DFT results

r2SCAN+rVV10 with HSE06 band edges gives Cl vacancy in GaTeCl (space group Pnnm) (in the growth that favours it most) a defect formation energy ΔHD,q (q = +1, EF = EV) of -0.19 eV, a defect formation energy ΔHD,q (q = 0, EF = EV) of 1.21 eV and a defect formation energy ΔHD,q (q = -1, EF = EV) of 2.82 eV.
HSE06 predicts that the (001) surface of CdSnAsP (space group I212121) (ending in half a plane of As over Sn, from the bulk band edges) has an electron affinity χ of 4.58 eV.
r2SCAN gives a pair made of a H interstitial defect and a missing Y atom in cubic Y₂O₃ (remark: the host may rearrange around v_Y–H_i(+1)) a binding energy Eb (V_{Y} (q = 0) + Hᵢ (q = +1) ⇌ (V_{Y}-Hᵢ) (q = +1), positive means attraction) of 1.19 eV.
r2SCAN predicts that a self-trapped hole in SbP₅O₁₄ (space group Pnma, orthorhombic) has a self-trapping energy of 1.21 eV, an energy level above the valence band maximum of 2.84 eV and an energy cost of the lattice distortion of 1.63 eV.